First-principles data

We ran DFT-r2SCAN on Si replacing Mo at the (114)[1-10] STGB in C11b MoSi2 (substituting for Mo on the boundary plane, one antisite atom per 0.81 nm²) (remark: not checked against measurements) and found that its E_seg vs. substitutional solute in bulk MoSi2 (E_seg < 0: segregation favored) is -2.29 eV. We ran r2SCAN+rVV10 on Cu-for-Mo substitution at the commensurate interface of tetragonal MoSi2(110) with two-layer graphene (solute on the most open Mo site, 0.71 nm² per solute atom, 4:13 surface-cell match, 13.9° rotation, graphene strain 2.1% and 1.8%) (remark: not checked against measurements; an idealized interface, with no sites tried inside the graphene) and found that its E_seg vs. substitutional solute in bulk MoSi2 (E_seg < 0: segregation favored) is -2.91 eV. We ran RPBE on C substituting for Si at the tetragonal MoSi2(110)/N-terminated WC-type TaN(0001) coincidence interface (areal solute density 1/0.71 nm⁻², commensurate 4:9 surface cells, θ = 0.1°, ε(TaN) = 2.8%, 2.5%) (remark: not checked against measurements; an idealized interface, with no sites tried inside the TaN) and found that its impurity segregation energy at the most favourable site with respect to a substitutional lattice site in bulk MoSi2 (negative = exothermic) is -1.83 eV. We ran DFT-r2SCAN on Si substituting for Mo at the coincidence interface of tetragonal MoSi2(110) with bcc Ta(110) (substituting on the most compressed Mo site, one antisite atom per 1.06 nm², matched at 3:7 surface cells, rotated by 24.7°, Ta strained by 1.4% and -3.1%) (remark: not checked against measurements; an idealized interface, with no sites tried inside the Ta) and found that its E_seg vs. substitutional solute in bulk MoSi2 (E_seg < 0: segregation favored) is -1.01 eV. When Al on the Si site at the tetragonal MoSi2(110)‖β-Si3N4(0001) coincidence interface (areal solute density 1/0.53 nm⁻², commensurate 3:1 surface cells, θ = 29.9°, ε(Si3N4) = 3.1%, 2.8%) is calculated with DFT-PBEsol (remark: not checked against measurements; an idealized interface, with no sites tried inside the Si3N4), the impurity segregation energy at the most favourable site with respect to a substitutional lattice site in bulk MoSi2 (negative = exothermic) is -0.07 eV.